Calculated properties

## Na3Cr2ZrTe6 (C2/m)
r2SCAN+rVV10 results
Fermi-level DOS including spin-orbit effects: 0.45 per eV per atom

## Ca3Mg2Al (P4/mmm)
DFT-r2SCAN results
magnitude of the Al quadrupole coupling constant: 2.70 MHz
highest Al NQR frequency: 0.810 MHz

## Y3Si2 (P4/mbm)
DFT-r2SCAN results
shear modulus: 57.0 GPa
tensile modulus: 138 GPa
Poisson coefficient: 0.21
volumetric mass density: 4.49 g/cc
bulk modulus under hydrostatic loading: 78.9 GPa
universal anisotropy factor AU: 0.12

## CaV2Ga4 (I4/mmm)
DFT-r2SCAN results
magnitude of the V quadrupole coupling constant: 5.44 MHz
highest V NQR frequency: 1.17 MHz
electric field gradient Vzz at Ga: -7.57 ×10²¹ V/m²
EFG asymmetry (Ga): 0.45
magnitude of the Ga quadrupole coupling constant: 31.3 MHz
highest Ga NQR frequency: 16.2 MHz

## K2CaZr3O8 (R3m)
r2SCAN shifted to the HSE06 gap results
long-wavelength refractive index: 1.78
high-frequency dielectric constant: 3.17
refractive index at a wavelength of 589 nm: 1.81
long-wavelength birefringence: 0.144
birefringence at a wavelength of 589 nm: 0.155
Abbe number: 39

## La2Pd5Cu2In (P4/mbm)
DFT-r2SCAN results
σ_abs/V for a small spherical nanoparticle in water at λ = 400–700 nm: 15 μm²/μm³
σ_abs/V for a small spherical nanoparticle in water at λ = 700–1350 nm: 5.0 μm²/μm³

## Na2Ce2NpS6 (C2/m)
r2SCAN+rVV10 results
computed band gap Eg: 0.13 eV

## NaMnGeF5 (C2/c)
r2SCAN+U shifted to the HSE06 gap results
n (E ∥ b, λ = 589 nm): 1.55
RI at 589 nm (vibration direction 8° from a): 1.58
index of refraction at 589 nm almost perpendicular to the ab-plane: 1.59

## InSiTe3 (C2/m)
r2SCAN+rVV10 results
average Bader charge of In: 0.90 e
average Bader charge of Si: 0.72 e
average Bader charge of Te: -0.54 e

## Ti2Cu3Al3 (Pmmm)
DFT-r2SCAN results
number of electrons in occupied 3d states per Ti atom: 3.1
occupied Ti 3d band centre relative to EF: -1.54 eV
number of electrons in occupied 3d states per Cu atom: 9.7
occupied Cu 3d band centre relative to EF: -3.22 eV
number of electrons in occupied 3p states per Al atom: 2.5
occupied Al 3p band centre relative to EF: -3.29 eV

## Ca3Sn2N2 (I4/mmm)
DFT-r2SCAN results
volume: 20.0 Å^3/atom

## Ba2B2O5 (P2_1/c)
r2SCAN shifted to the HSE06 gap results
long-wavelength refractive index: 1.67
high-frequency dielectric constant: 2.78
refractive index at a wavelength of 589 nm: 1.68
long-wavelength birefringence: 0.043
birefringence at a wavelength of 589 nm: 0.046
Abbe number: 56